DFT (PBEsol) gives MgSiPAs [No. 24] (remark: doubtful) a mean electronic relative permittivity of 9.550 and a long-wavelength refractive index (mean over directions) of 3.090.

SevenNet-0+D3(BJ) (machine-learned potential) gives BiTeF [No. 156] (remark: doubtful: it relaxed to a cell whose proportions differ from the given one's by over 8%) a lowest optical phonon at the zone centre (negative if imaginary) of 80.83 cm⁻¹.